First-principles data

BEEF-vdW gives a neutral Se-site vacancy (V_Se) (next to 1 In and 3 Ti) in CuTi4InSe8 (space group I-4m2, no. 119) (28-atom cell) a near-Fermi-level density of states (DOS, window half-width ≈ 0.4 eV) of 0.517 states/eV per atom, a spin polarization ratio near the Fermi energy of 61.44 %, a net μ_spin per cell of 7.412 μ_B and a maximum site-projected spin moment of 0.828 μ_B. HSE06 hybrid DFT predicts that zhangpeishanite (BaFCl) has a calculated energy gap of 6.8 eV. SevenNet-l3i5 (machine-learned potential) predicts that Fe2Al (space group I4/mmm, no. 139) has a ΔHf of -0.3 eV/atom. PET-OMat-S (machine-learned potential) gives a neutral Sn-on-Si antisite (next to 1 Ge, 2 Si and 1 Sn) in Si5Ge4Sn (space group C2) (40-atom cell, from the pure elements) an E_f of 0.4 eV. HSE12 predicts that the (001) surface of BaSiTe3 (space group P-1) (7.9 Å film) has an ionization potential (IP) of 5.7 eV. DFT-LDA predicts that a Mg2Zr2Zn(001) slab (space group I4/mmm, no. 139) (10.3 Å film) has a near-Fermi-level density of states (DOS, window half-width ≈ 0.2 eV) of 0.777 states/eV per atom. vdW-DF-C09 predicts that the (101) surface of TiV3 (space group P4/nmm) (8.7 Å film) (remark: doubtful: it includes the strain energy of another functional's geometry) has a surface energy of 2.9 J m⁻². PET-OMat-S (machine-learned potential) predicts that a Co2Pt2Ni3(100) slab (space group C2/m, no. 12) (4.0 Å film) has a surface energy of 2.3 J m⁻². HSE06 hybrid DFT predicts that Sc substituting for Ca in Ca2WO5 (space group C2) (1 in 8) has a calculated gap between the highest occupied and lowest unoccupied levels of 0.000 eV. PET-OMat-S (machine-learned potential) gives Fe at the Rh position (Fe_Rh) in NbRhNi4 (space group F-43m, no. 216) (1 in 4) a ΔE_sub of 0.5 eV. r²SCAN+SOC gives a Sr3Ca5(11-20) slab (space group R-3m, no. 166) (10.0 Å film) a work function of 2.7 eV. r2SCAN meta-GGA gives Pd at the Cu position (Pd_Cu) (next to 4 Cr and 8 Pt) in CrPt4Cu3 (space group C2/m, no. 12) (1 in 12) a near-Fermi-level density of states (DOS, window half-width ≈ 0.4 eV) of 0.671 states/eV per atom, a net μ_spin per cell of 12.56 μ_B and a maximum site-projected spin moment of 3.059 μ_B. SG4 predicts that Ba5Al5Si (space group P-6m2) has a near-Fermi-level density of states (DOS, window half-width ≈ 0.4 eV) of 0.517 states/eV per atom. AM05 predicts that a (0001) surface slab of Fe (iron) (about 8 Å thick, with Ag for the outermost Fe) has a total magnetic moment per atom of 0.2 μB/atom. GGA-PBEsol predicts that Ba2Ag5BiS6 (space group C2/m, no. 12) has an arithmetic mean of the Voigt and Reuss shear moduli of 22.16 GPa, a modulus of elasticity (Hill average) of 59.25 GPa and a Poisson's ratio (Voigt–Reuss–Hill average) of 0.337. r2SCAN meta-GGA gives neutral antisite Cu on the Ni sublattice (Cu_Ni) in NiAu4Cu3 (space group Pmmm, no. 47) (32-atom cell) a near-Fermi-level density of states (DOS, window half-width ≈ 0.4 eV) of 0.392 states/eV per atom. DFT-LDA predicts that a Mg3VRh4(110) slab (space group P4/mmm, no. 123) (8.6 Å film) has a work function of 4.3 eV. HSEsol gives a Mg2AgAlSe4(100) slab (space group I-42m, no. 121) (14.9 Å film) a calculated direct gap Eg,dir of 2.078 eV. rVV10 predicts that a neutral In vacancy in YInSe3 (space group P3m1) (35-atom cell, from the pure elements) (remark: doubtful) has an E_f of 3.4 eV. HSE06 hybrid DFT predicts that a MnPdNiGa(100) slab (space group I-4m2, no. 119) (5.7 Å film) has a near-Fermi-level density of states (DOS, window half-width ≈ 0.2 eV) of 0.370 states/eV per atom, a spin polarization ratio near the Fermi energy of -6.41 % and a maximum site-projected spin moment of 4.525 μ_B. HSE06 hybrid DFT predicts that neutral antisite As on the Pd sublattice (As_Pd) in ZrPdAs (space group P31m, no. 157) (27-atom cell, from the pure elements) (remark: doubtful: it includes the strain energy of another functional's geometry) has an E_f of 1.6 eV. vdW-DF2 gives Ti substituting for Hf in a sheet of HfS2 (25% Ti) an ionization potential (IP) of 6.6 eV. BEEF-vdW gives a (110) film of MgAgBi (about 12 Å thick) a near-Fermi-level density of states (DOS, window half-width ≈ 0.2 eV) of 0.232 states/eV per atom. r²SCAN+rVV10 predicts that a neutral Mo-site vacancy (V_Mo) (site 4 of 4) in Mo4S7Te (space group Cm, no. 8) (24-atom cell, from the pure elements) (remark: doubtful: it includes the strain energy of another functional's geometry) has an E_f of 5.0 eV.